DFT results

formula & method & remark & place-exchange energy with a surface atom [eV] \\
\hline
one adsorbed Hf atom on an Pt(100) substrate & r2SCAN+rVV10 & - & -0.639 \\
one adsorbed Zr atom on an Al(110) substrate & r2SCAN+rVV10 & the adatom is metastable, as it's lower once it enters or rearranges the surface & -1.366 \\
a single W adatom on two layers of pseudomorphic Zn on Cu(100) & r2SCAN+rVV10 & a lower site may have been missed; the adatom is metastable, as it's lower once it enters or rearranges the surface; the adatom is partly embedded, or the surface buckles under it; functionals disagree on its spin; the added element's arrangement is assumed & -2.732 \\